the gas-phase dissociative electron attachment e⁻ + TiCl3(OMe) → TiCl3⁻ + OCH3 / B2GP-PLYP-D3(BJ)//ωB97X-D3(BJ) (remark: not checked against measurements) / thermodynamic energy threshold E_thr at 0 K 2.29 eV
single CO molecule on suspended graphene with one H-terminated nanopore (one six-atom ring missing, one H on each of 6 rim atoms), at the physisorption minimum / r2SCAN+rVV10 / O-C bond length in the molecule 1.134 Å / maximum atomic displacement Δr_max within the membrane 0.19 Å / total magnetization 0.00 μB
gaseous WO2H2⁻, doublet, anion of: dihydridodioxotungsten / ωB97X-D3(BJ) / Hirshfeld charge on W 0.30 e / Hirshfeld partial charge on each oxygen atom -0.48 e / Hirshfeld partial charge on each hydrogen atom -0.17 e / integrated spin density on the W atom (Hirshfeld partitioning) 0.90 / Hirshfeld ρs per O atom 0.01 / Hirshfeld ρs per H atom 0.04
atomic H adsorbed on bare monoclinic ZrO2(001), coverage 0.93 per nm² / rev-vdW-DF2//r2SCAN+rVV10 (remark: not checked against measurements; the surface is metastable, as it has a lower form) / E_ads (negative for stable adsorption) -1.70 eV / E_ads (vs. ½ H2) 0.73 eV
aqueous conversion of [WO(O2)2(OH)2]²⁻ (distorted pentagonal bipyramidal, singlet, ligand bound by 4 O) to [WO2(O2)2]²⁻ (pentagonal pyramidal, singlet, ligand bound by 4 O), balanced by liquid water; ligand, in any protonation state: peroxide / LC-ωPBE-D3(BJ)/SMD//B3LYP-D4 with no outer waters (remark: not checked against measurements) / change in standard Gibbs free energy at 25 °C -8.6 kJ mol⁻¹
amorphous indium gallium zinc oxide with an atomic ratio of In:Ga:Zn = 2:3:1, In atom (neighbours O at 2.05, 2.09, 2.17, 2.22 and 2.23 Å; nearest metal Ga at 3.08 Å; 4.29 Å from the defect) at an O vacancy (charge +1; the missing O was bonded to 2 Ga and 1 Zn; nearest metals Ga at 1.8 Å, Ga at 1.8 Å, Zn at 2.7 Å, Ga at 3.5 Å and Zn at 3.5 Å) / LAK on r2SCAN geometries (remark: not checked against measurements; a learned potential made the glass; the isotropic part lacks core polarization; this form is never the stable one in HSE06) / isotropic ¹¹⁵In HFCC -38.8 MHz / ¹¹⁵In hyperfine coupling tensor principal component (smallest in magnitude) -37.8 MHz / middle eigenvalue of the In-115 hyperfine matrix (ordered by magnitude) -38.4 MHz / A_max(¹¹⁵In) (hyperfine principal value of largest magnitude) -40.0 MHz
reaction Ta((CH3)3CNH)N* → Ta((CH3)3CN)N* + H* on N-terminated ε-TaN(10-11) / r2SCAN+rVV10//rev-vdW-DF2 (remark: the same calculation in rev-vdW-DF2 missed its lab check; the barrier may be too low, as DFT didn't follow the whole path) / energy barrier for the surface reaction from the adsorbed initial state 1.03 eV
hafnium oxide [Pca2_1, #29], Ti_Hf / DD-RSH-CAM (remark: the carriers may be the host's own; a charge may not be stable; this method missed its lab check) / most positive stable charge state 2 e
free pair of neutral molybdenum and antimony atoms, lowest electronic state found, unrestricted calculation / scalar-relativistic r2SCAN / difference between the numbers of majority- and minority-spin electrons at 1.5 Å 3 / difference between the numbers of majority- and minority-spin electrons at 1.6 Å 3 / difference between the numbers of majority- and minority-spin electrons at 1.8 Å 3 / difference between the numbers of majority- and minority-spin electrons at 2 Å 3
dissociative attachment (e + ReCl → Re + Cl⁻, gas phase) / B2GP-PLYP-D3(BJ)//ωB97X-D3(BJ) (remark: not checked against measurements; includes a large, rough spin-orbit shift; a ground state's spin is unsure) / thermodynamic energy threshold E_thr at 0 K -0.17 eV
gas-phase reaction YCl2(NEtMe) → YCl2 + NEtMe / PBE0-D3(BJ) / Y-L bond length in the reactant (L = leaving ligand, bound through N) 2.100 Å / total WMBO to the leaving ligand 1.00 / relaxed force constant of the bond that breaks 260 N/m / QTAIM charge of the leaving ligand in the reactant -0.61 e / electronic dissociation energy to frozen fragments 369 kJ mol⁻¹
bare Ru(0001) surface, reaction HfCp(OMe)3 → C8H13HfO3* + H* (by C-H scission; HfCp(OMe)3 = (cyclopentadienyl)trimethoxohafnium) at a full inhibitor layer of butanethiol (bound by BuSH → C4H9S* + ½ H2; 5.7 per nm²), less one molecule per cell,, supercell area of 1.57 nm² / optB88-vdW//r2SCAN+rVV10 (remark: not checked against measurements; an unconfirmed saddle) / ETS − E(separated reactants) 0.68 eV / activation energy from the adsorbed state 1.62 eV / increase in TS energy caused by the inhibitor, relative to the uninhibited surface, each at its best site 2.50 eV
α-gallium nitride, Mn_Ga, defect charge +2, total spin 1, approximate point group C3v / DD-PBE0 on HSE06 geometries / net spin magnetization summed over all Ga sites 0.10 electrons / net spin magnetization summed over all Mn sites 2.10 electrons / net spin magnetization summed over all N sites -0.21 electrons
In2O3 in the amorphous phase, O atom (bonded to 3 In; to 4 In without the defect; 1.65 Å from the defect) at an O vacancy (charge +2; the missing O was bonded to 4 In; nearest metals In at 1.9 Å, In at 2.3 Å, In at 2.6 Å, In at 2.8 Å and In at 3.0 Å) / r2SCAN (remark: not checked against measurements; a learned potential made the glass; without the cell's charged background, about 0.2 eV higher per unit of positive charge; with the core hole its sign may differ) / O 1s XPS binding energy shift (initial-state approximation) referenced to the mean of all O sites in the defect-free film 0.31 eV / initial-state O 1s core-level binding energy shift relative to the same atom in the defect-free structure 0.32 eV
h-boron nitride [P6_3/mmc, #194], Se_N / r2SCAN+rVV10 with HSE06 band edges (remark: such peaks were too low in GaN; this method missed its lab check on levels) / luminescence band maximum for radiative capture of a hole by the defect with charge 0 3.16 eV
AlH(EtCp) adsorbed on Al/Ni-terminated NiAl(110) / rev-vdW-DF2 (remark: some starts fell apart, so it may be short-lived) / net Bader charge of the adsorbate 0.19 e / work function change upon adsorption at one adsorbate per 0.94 nm² -0.77 eV / top harmonic vibrational frequency of the adsorbed species 3149 1/cm
monoclinic (P21/c) HfO2 with Al on 6.25% of the cation sites and Ta on 6.25% of the cation sites, clamped to the polar phase's (001) plane at 0% biaxial strain, in its own lowest orientation, one quasi-random Hf28Al2Ta2O64 cell / r2SCAN (remark: not checked against measurements) / one third of the trace of the static dielectric tensor at fixed strain 18.7 / ε⊥ at constant strain (long axis ∥ film normal, twofold axis in the film plane) 15.6 / average high-frequency dielectric constant ε∞ 4.58 / lowest principal static dielectric constant at constant strain 15.4 / median principal value of the static relative permittivity tensor, constant strain 20.0 / largest principal static dielectric constant at fixed strain 20.6
entrance-channel complex for gas-phase formation of SiH3SiHI2 from SiH2I2 and SiH2 by insertion, spin multiplicity 1 / PW6B95-D3(BJ)//ωB97X-D3(BJ) (remark: not checked against measurements) / enthalpy at 298 K with respect to the infinitely separated reactants -63.0 kJ mol⁻¹
3C-SiC [F-43m], Bi on Si's site, charge +1, no free-carrier scattering, 1e20 defects/cm³ / PBEsol (partly with r2SCAN force constants) + T-matrix and Boltzmann transport (remark: the same calculation in r2SCAN missed its lab check on dopants that give free carriers; the defect's scattering is probably a little low; from a small supercell, whose images affect the defect strongly) / lattice thermal conductivity reduction at 300 K 67 % / added lattice thermal resistivity Δ(1/κL) at 300 K 4.2 m K/kW
wurtzite cadmium sulfide, Ru_Cd / r2SCAN+rVV10 with HSE06 band edges / zero-phonon energy for electron capture at a centre of charge +2 1.43 eV / Franck–Condon relaxation energy on electron trapping by the +2 charge state 0.43 eV / average phonon energy for electron capture in charge state +2 32 meV / lower limit of the Huang-Rhys parameter for electron capture at q = +2 13.4 / classical electron capture barrier ΔEb (initial charge +2) 0.57 eV / FWHM at 300 K of the luminescence from electron capture by a centre of charge +2 0.37 eV
amorphous indium gallium zinc oxide with an atomic ratio of In:Ga:Zn = 3:2:1, O atom (bonded to 2 In and 1 Ga at 1.83 to 2.31 Å), pristine, quenched model 2 / LAK on r2SCAN geometries (remark: such values missed their lab check; a learned potential made the glass) / ¹⁷O QCC (C_Q) 4.23 MHz
bare C54-TiSi2(001), O atom (bonded to 2 Si and Ti of the surface) of reacted O3 (split into 3 × O (on Si and Ti)), coverage 0.64 per nm² / PBEsol ΔSCF on r2SCAN+rVV10 geometries (remark: not checked against measurements; the thin slab distorts; the surface is metastable, as it has a lower form; other products may be lower) / ΔEB(O 1s) vs. O bonded to O in O3(g), Φ of the adsorbate-free surface added -6.18 eV
Mn5Si3-type Y5Si3, DFT-r2SCAN optimised crystal structure / r2SCAN + spin-orbit coupling + Boltzmann transport with a constant mean free path (remark: the same calculation in r2SCAN missed its lab check) / ordinary low-field Hall coefficient RH for B ∥ a at 295 K (negative for electrons) -9.61 ×10⁻¹⁰ m³/C / weak-field ordinary Hall constant at 295 K for a c-axis field (positive if hole-like) -32.0 ×10⁻¹⁰ m³/C / 295 K ordinary Hall coeff. (low field, avg. over directions, − for electrons, + for holes) -17.1 ×10⁻¹⁰ m³/C
Al3Ni [Pnma], Cl on Al's site, the 4c Al site / PBEsol (remark: not checked against measurements) / defect formation energy relative to the lowest-energy Cl site at the Al-rich limit where a native defect becomes spontaneous 0.75 eV / defect formation energy relative to the lowest-energy Cl site at the Ni-rich limit where a native defect becomes spontaneous 0.00 eV / formation energy relative to the most stable Cl site, at the midpoint of the chemical potential range 0.00 eV
gas-phase dissociative ionization e⁻ + SiH3CH2SiH2Me → CH3SiH2CH2SiH2 + H⁺ + 2 e⁻, parent molecule: 1,3-disilabutane / PBE0-D3(BJ)//ωB97X-D3(BJ) (remark: not checked against measurements) / thermodynamic energy threshold E_thr at 0 K 17.32 eV
CHCHCHCHCC* + O* → CCHCHCHCC* + OH* on Mo(111) / harmonic transition-state theory on RPBE//rev-vdW-DF2 / 200 °C forward rate constant per site at unit coverages, log10(k/s⁻¹) 6.8 / 300 °C forward rate constant per site at unit coverages, log10(k/s⁻¹) 7.8 / 400 °C forward rate constant per site at unit coverages, log10(k/s⁻¹) 8.5 / common logarithm of the rate constant of the back reaction in s⁻¹ per site, at 300 °C and unit coverages 7.0
initially bare Al(110), after adsorbing 6.7 S per nm², 0.90 nm² cell / r2SCAN+rVV10 (remark: a rebuilt layer, which a real surface needn't reach; this method missed its lab check on level shifts) / E_vac − EF 4.31 eV / change in work function from the unmodified surface 0.14 eV
pristine am-InGaZnO4 surface, Si atom (bonded to 2 H and 2 I, and to O of the surface) of intact adsorbed SiH2I2, surface concentration Γ = 0.86 nm⁻² / r2SCAN on r2SCAN+rVV10 geometries (remark: one small patch, and a learned potential made the glass; at best metastable, as a reacted form is lower) / ground-state Bader charge of Si 2.49 e / Q_Bader of Si (final state, incl. core-hole charge) 1.57 e / core-hole-induced increase in the adsorbate's Bader electron count (overestimates CT) 0.41
CuAu-I GaAlAs2, Er_Ga, ordered alloy / DD-RSH-CAM / only stable charge state 0.00 e
amorphous indium gallium zinc oxide with an atomic ratio of In:Ga:Zn = 3:1:1, O atom (neighbours Zn at 1.95 Å (which has 4 O), In at 2.08 Å (4 O), In at 2.20 Å (6 O), Zn at 2.22 Å (5 O); 2.69 Å from the defect) at an O vacancy holding one H (charge +1; as H on metal; the missing O was bonded to 1 In and 3 Zn; nearest metals In at 2.0 Å, Zn at 2.1 Å, Zn at 2.2 Å, Zn at 2.7 Å and Zn at 3.2 Å) / HSE06 on r2SCAN geometries (remark: such values missed their lab check; a learned potential made the glass) / ¹⁷O QCC (C_Q) 5.23 MHz / EFG asymmetry parameter η 0.25
amorphous indium gallium zinc oxide with an atomic ratio of In:Ga:Zn = 1:1:2, In atom (neighbours O at 2.10, 2.12, 2.14, 2.20, 2.23 and 2.27 Å; nearest metal In at 3.07 Å; 4.95 Å from the defect) at an O vacancy (charge +1; the missing O was bonded to 1 Ga and 3 Zn; nearest metals Ga at 1.6 Å, Zn at 2.0 Å, Zn at 2.1 Å, Zn at 2.3 Å and Zn at 3.3 Å) / LAK on r2SCAN geometries (remark: not checked against measurements; a learned potential made the glass; the isotropic part lacks core polarization; this form is never the stable one in HSE06) / isotropic ¹¹⁵In HFCC 48.5 MHz / ¹¹⁵In hyperfine coupling tensor principal component (smallest in magnitude) 46.3 MHz / middle eigenvalue of the In-115 hyperfine matrix (ordered by magnitude) 46.3 MHz / A_max(¹¹⁵In) (hyperfine principal value of largest magnitude) 52.9 MHz
the gas-phase reaction cyclo[C(CH3)(SiH3)CHCHCHCH] → cyclo[C(SiH3)CHCHCHCH] + CH3 / r2SCAN+rVV10//PBE0-D3(BJ) (remark: not checked against measurements) / ΔH_298K of reaction 272.3 kJ mol⁻¹